First-principles data

We ran r2SCAN meta-GGA on MgPd9Cu2 (P4/mmm) and found that its interband ε2 (3 eV) is 9.7 and its interband ε2 (5 eV) is 5.7.
We ran r2SCAN meta-GGA on orthorhombic MgRhZn (Amm2, no. 38) and found that its interband ε2 (0.5 eV) is 35, its interband ε2 (0.75 eV) is 22, its interband ε2 (1 eV) is 30, its interband ε2 (1.25 eV) is 29, its interband ε2 (1.5 eV) is 27 and its interband ε2 (2 eV) is 17.
We ran r2SCAN meta-GGA on tetragonal Y2RhPt3Ga4 (P-4m2, no. 115) and found that its interband ε2 (3 eV) is 8.6 and its interband ε2 (5 eV) is 6.5.
We ran r2SCAN meta-GGA on tetragonal Mg2NiAu (P4/mmm, no. 123) and found that its interband ε2 (0.5 eV) is 39, its interband ε2 (0.75 eV) is 17, its interband ε2 (1 eV) is 14, its interband ε2 (1.25 eV) is 16, its interband ε2 (1.5 eV) is 19 and its interband ε2 (2 eV) is 18.
We ran r²SCAN+rVV10 on monoclinic SbTeSe3 (P2_1/m, no. 11) and found that its interband ε2 (0.5 eV) is 32, its interband ε2 (0.75 eV) is 13, its interband ε2 (1 eV) is 25, its interband ε2 (1.25 eV) is 25, its interband ε2 (1.5 eV) is 19 and its interband ε2 (2 eV) is 9.0.
We ran r2SCAN meta-GGA on tetragonal Sr2MgAl3Ge4 (P-4m2, no. 115) and found that its interband ε2 (3 eV) is 21 and its interband ε2 (5 eV) is 5.9.
We ran r2SCAN meta-GGA on tetragonal Yb4As2O (I4/mmm, no. 139) and found that its interband ε2 (0.5 eV) is 18, its interband ε2 (0.75 eV) is 16, its interband ε2 (1 eV) is 18, its interband ε2 (1.25 eV) is 14, its interband ε2 (1.5 eV) is 8.2 and its interband ε2 (2 eV) is 4.9.
When trigonal LiMgPd2Al2 (P-3m1, no. 164) is calculated with r2SCAN meta-GGA, the interband ε2 (3 eV) is 12 and the interband ε2 (5 eV) is 5.9.
We ran r2SCAN meta-GGA on tetragonal YTiZn2 (P4/mmm, no. 123) and found that its interband ε2 (3 eV) is 14 and its interband ε2 (5 eV) is 6.1.
We ran r2SCAN meta-GGA on NiRhCu2 (C2/m) and found that its interband ε2 (3 eV) is 12 and its interband ε2 (5 eV) is 5.1.
We ran r2SCAN meta-GGA on tetragonal FeAgZn4 (P4/mmm, no. 123) and found that its interband ε2 (0.5 eV) is 36, its interband ε2 (0.75 eV) is 22, its interband ε2 (1 eV) is 19, its interband ε2 (1.25 eV) is 24, its interband ε2 (1.5 eV) is 25 and its interband ε2 (2 eV) is 19.
We ran r2SCAN meta-GGA on monoclinic thorium dicarbide and found that its interband ε2 (3 eV) is 2.7 and its interband ε2 (5 eV) is 3.9.
We ran r2SCAN meta-GGA on tetragonal Co2NiPt (I-4m2, no. 119) and found that its interband ε2 (3 eV) is 15 and its interband ε2 (5 eV) is 6.3.
We ran r²SCAN+rVV10 on monoclinic CaLa2YSe4 (P2/m, no. 10) and found that its interband ε2 (0.5 eV) is 44, its interband ε2 (0.75 eV) is 8.8, its interband ε2 (1 eV) is 3.1, its interband ε2 (1.25 eV) is 1.9, its interband ε2 (1.5 eV) is 1.5 and its interband ε2 (2 eV) is 3.0.
We ran r2SCAN meta-GGA on SrMgRhSn2 (P4/nmm) and found that its interband ε2 (3 eV) is 7.3 and its interband ε2 (5 eV) is 4.8.
When tetragonal NiRh2Zn (P4/mmm, no. 123) is calculated with r2SCAN meta-GGA, the interband ε2 (0.5 eV) is 96, the interband ε2 (0.75 eV) is 86, the interband ε2 (1 eV) is 65, the interband ε2 (1.25 eV) is 47, the interband ε2 (1.5 eV) is 30 and the interband ε2 (2 eV) is 19.